Computed values

Compound	Space group	Method	net magnetization [Bohr magnetons per atom]
InLi2NaP2	I-42d	r2SCAN+rVV10	0.0
Zr2CO	R-3m	r2SCAN	0.0